orthorhombic CoMnNiPd in Pmm2; GGA-PBE; net spin moment 1.55 μB per atom
MgCdZn2Se4 in Pm; MACE-MPA-0+D3(BJ) (machine-learned potential); V/N 25.1 Å³ per atom
tetragonal HfO4Zr in I41md; GGA-PBEsol; ρ_calc 7.369 g/cc; mean NN distance 2.078 Å; unit-cell edge length a 6.833 Å; c-axis lattice parameter 6.443 Å; mean bond length between the Zr site and its 6 nearest neighbours 2.098 Å
monoclinic GaIn3N4 in Pm; LDA; formation energy -0.32 eV per atom
monoclinic AlGa5P6 in Cm, (001) biaxial strain, ε = -2%; GGA-PBEsol; V/N 19.5 Å³ per atom
Ta2Mo4CN5 in P3m1; GGA-PBE; formation energy -0.51 eV per atom
MgZn3O4 in P3m1, +3% biaxial strain in the (0001) plane; PBE+D4; direction-averaged hole mass mh (harmonic mean) 0.828 m₀
trigonal SSeSn in P3m1, +2.4% (0001) biaxial strain, out-of-plane dimension fixed; rev-vdW-DF2; E(ε) − E(0) 11.22 meV/atom; ⟨σ∥⟩ (tension positive) 2.956 GPa
ZrMoS8 in P422; GGA-PBE; formation energy -0.56 eV per atom
tetragonal N8Si5Zr in I-4; GGA-PBE (remark: without LO-TO splitting); highest-frequency Γ mode without LO–TO splitting 943 1/cm
orthorhombic Au2O3 in Fdd2, +2.4% [001] uniaxial strain; vdW-DF-cx; calculated lowest direct bandgap 1.231 eV
SnSiGe2O8 in P-1, +0.5% biaxial strain in the (001) plane; GGA-PBEsol; V/N 10.0 Å³ per atom
tetragonal Co2P2Sr in I4/mmm, +1.6% [001] uniaxial strain, lateral dimensions fixed; GGA-PBEsol; calculated energy gap 0.00 eV
cubic CaFe4Hf in F-43m; GGA-PBE; average DOS within approximately ±0.2 eV of the Fermi level 0.791 states/eV per atom; spin polarisation near the Fermi level 22.27 %; largest local magnetic moment (spin contribution) 1.684 μ_B
tetragonal MgO2Zn in P-4m2; GGA-PBE; unit-cell edge length a 3.283 Å; c-axis lattice parameter 4.549 Å; ρ_calc 4.121 g/cc; mean NN distance 1.992 Å; minimum distance from O to its nearest neighbors 1.987 Å; first-shell O bond distance (max.) 2.007 Å
tetragonal GaIn2P3 in I-4m2; GGA-PBE; formation energy -0.27 eV per atom